formula & case & functional & remark & result \\
\hline
hydroxylated α-Al$_{2}$O$_{3}$(0001) surface with 15.3 bridging OH groups per nm² & surface O atom (bonded to 2 Al, and to Hf of the adsorbate; accepting an H bond from O; level with the adsorbate-free surface's top heavy atom) beside the adsorbed product of the step O-H* + HfI4 → O-HfI3* + HI, coverage = 0.73/nm2 & r²SCAN on r²SCAN+rVV10 geometries & the product may have lower forms & ground-state Bader charge of O -1.43 e; q$_{Bader}$(O) with the core hole (hole charge included) -0.85 e \\
bare RuAl(110) surface & O atom (bonded to C, and to Al and Ru of the surface) of intact adsorbed CF3COOH, coverage = 1.00/nm2 & r²SCAN on r²SCAN+rVV10 geometries & - & ground-state Bader charge of O -1.28 e; q$_{Bader}$(O) with the core hole (hole charge included) -0.81 e; increase in the adsorbate's Bader electron population with the core hole (an overestimate of the charge transfer) 0.59 \\